First-principles data

* Ca2GeTeO7 (Imma): G0W0 with spin-orbit coupling computed band gap 4.57 eV
* Sr3Ca2YAlSn5O18 (P21): r2SCAN with the gap of HSE06, with independent particles maximum principal long-wavelength index of refraction 1.92, WDD single-effective-oscillator energy Eo 10.1 eV
* ZrGe2O6 (P42/mnm): r²SCAN enthalpy of formation -2.35 eV per atom
* Pb2TeSe (R-3m), temperature: 300: derived from AMSET without the carriers' screening of phonons (r2SCAN's bands fitted to HSE06's, with spin-orbit coupling), and from the phonons' Boltzmann equation (r2SCAN+rVV10) maximum n-type thermoelectric figure of merit at 900 K (κL scaled from 300 K) 0.84
* CsSb3O8 (P-3m1), carriers: electrons: PBEsol, with the gap widened to HSE06's electronic dielectric constant with a scissor shift to the HSE06 band gap 2.7, static dielectric constant ε0 with a scissor correction to the HSE06 gap 6.9
* Sc2Au2SnSi (R3m): r²SCAN incompressibility 107 GPa
* TaO(AsO4) (Cc): r²SCAN mean atomic volume 13.6 Å3/atom
* BaLa4Si3O13 (P21/m): r²SCAN enthalpy of formation -3.54 eV per atom
* NaSc2PS2 (R-3m): G0W0@r2SCAN Nv*K* (electrons, G_0W_0) 6, me* (G0W0, lightest direction) 0.41 m0, G₀W₀ conduction-band effective mass in the heavy-mass direction 2.09 m0, assured electron complexity factor (G0W0) 6, assured electron density-of-states effective mass (G0W0) 1.83 m0
* CuBeAuSiTe4 (I-4): HSE06+D3 mean atomic volume 24.9 Å3/atom
* Cu2SO4 (copper(I) sulfate) (Fddd): r2SCAN+U net spin moment 0.00 μ_B/atom
* Rh2Si (P-62m), (10-10) slab: r²SCAN surface energy 1.96 J/m²
* BeInAsTe (P3m1), temperature: 300: Boltzmann equation in PET-MAD, on a structure that the potential relaxed and DFT didn't mean LTC at 300 K (phonon Boltzmann equation, machine-learned force field) 17.48 W/(m K), largest principal value of the lattice thermal conductivity tensor at 300 K (machine learning interatomic potential, phonon BTE) 19.33 W/(m K), LTC in the most thermally resistive direction at 300 K from the phonon Boltzmann equation with MLIP force constants 13.78 W/(m K), max-to-min anisotropy ratio of the phonon thermal conductivity at 300 K from BTE calculations with a machine-learned force field 1.40, MLIP-BTE average κ_lat at 300 K with no isotope scattering 18.06 W/(m K), average fractional linewidth Γ/ω at T = 300 K from the phonon BTE with an ML potential 0.80 %
* Zr4TeO11 (P-1): HSE06 enthalpy of formation -2.85 eV per atom
* Bi2GaO5 (C2/c): r2SCAN, for the best-conducting or the mean polarisation lowest plasmon energy ħω_p (highest-conductivity or averaged polarization) 1.29 eV
* Sc2SbTe (P63/mmc), (10-12) surface: r2SCAN+rVV10 work function Φ 2.98 eV
* TaSi2 (tantalum disilicide) (Fddd): r²SCAN enthalpy of formation -0.43 eV per atom; vs measured: TaSi2 (P6222): formation enthalpy = -116 kJ/mol, or -0.401 eV/atom (298.15 K)
* KAl3SnP4 (P63mc), (11-20) slab: r2SCAN+rVV10 surface energy 1.05 J/m²
* Sm3IrO7 (P212121): r²SCAN mean atomic volume 13.6 Å3/atom
* ganomalite-type Ca2Pb3Si3O11: HSE06 computed band gap 4.18 eV
* Ge3P4 (P-43m): r²SCAN computed band gap 0.40 eV
* Na4NiPtO4 (Pmmm), temperature: 300: HSE06 lattice contribution to the thermal conductivity at 300 K, maximum over all directions (Boltzmann transport, HSE06) 36.33 W/(m K), directionally averaged lattice thermal conductivity κL of the isotopically pure crystal at 300 K from the HSE06 phonon BTE 16.06 W/(m K), Γ_4ph/Γ_total of heat-carrying modes (300 K, BTE, HSE06) 11.7 %, κ-weighted median phonon MFP (HSE06, BTE, 300 K) 37.5 nm, aa component of the lattice thermal conductivity tensor at 300 K (phonon Boltzmann equation, DFT-HSE06) 7.50 W/(m K), b-axis lattice thermal conductivity at 300 K (HSE06, phonon BTE) 36.33 W/(m K)
* MgSe (magnesium selenide) (P63/mmc): r2SCAN+rVV10 enthalpy of formation -1.47 eV per atom; vs measured: MgSe (phase not stated): formation enthalpy = -65.2 kcal/mol (298 K)
* Y2Ti3O9 (P212121): r²SCAN ρ 4.73 g/cm3, cohesive energy Ec 6.96 eV per atom